First-principles data

| formula | symmetry | case | theory | H₂S adsorption energy ΔE_ads in the molecular state from r2SCAN [eV] |
|---|---|---|---|---|
| Sc4Ni3Ru | P4/mmm | (110) surface | r2SCAN meta-GGA | -1.14 |